DFT results

AuInScZn in F-43m by optB88-vdW (remark: doubtful: it includes the strain energy of another functional's geometry) → ΔH_f -0.5 eV atom⁻¹
Ge3Ni3Si in Cm by r2SCAN meta-GGA → density of states N(E) averaged over approximately E_F ± 0.4 eV 0.336 states/eV per atom, mixing enthalpy with respect to R-3m Ni3Si4 and R-3m Ni3Ge4 -2.706 meV/atom
Co2NiPd in I-4m2 by PET-OMat-S (machine-learned potential) (remark: without LO-TO splitting) → highest phonon wavenumber at q = 0 (without LO–TO splitting) 244 cm^-1
PdNiSn2 in P-3m1 by DFT (PBEsol) → volume 18 Å³ per atom
Ba3Pd2Cu2 in C2/m by r2SCAN+SOC (remark: doubtful: it includes the strain energy of another functional's geometry) → ΔH_f -0.3 eV atom⁻¹
CN3Zr4 in P-1, Cl on the C site, 1 in 4 by r2SCAN+rVV10 → density of states N(E) averaged over approximately E_F ± 0.4 eV 0.303 states/eV per atom
GaMnRh2 in P4/mmm, In on the Ga site, 1 in 8 by r2SCAN+rVV10 → density of states N(E) averaged over approximately E_F ± 0.4 eV 0.477 states/eV per atom, spin polarization ratio near the Fermi energy 42.96 %, total spin magnetic moment of the cell 35.9 μB, largest single-site spin moment (m_max) 3.978 μB
Ge3Ni2O8 in C2/m, (110) surface plane, 9.8 Å film by PBEsol+DMFT → maximum dynamically screened moment of a d shell in the paramagnetic state 1.906 μB, maximum instantaneous local moment of a d shell 1.934 μB
AuNaO2 in Cmcm, (100) surface plane, 7.2 Å film by DFT (PBEsol) → VBM depth below vacuum 4.6 eV
Al2Fe5 in R-3m by HSE06 hybrid DFT → computed VBM–CBM gap 0.0 eV
Mo3Nb2Ta in P4/mmm, (110) surface plane, 9.0 Å film by r2SCAN+SOC → density of states N(E) averaged over approximately E_F ± 0.2 eV 0.845 states/eV per atom
NZn3Zr3 in Fd-3m, Sn on the Zn site (6-fold site), 1 in 12 by vdW-DF-cx → density of states N(E) averaged over approximately E_F ± 0.4 eV 0.629 states/eV per atom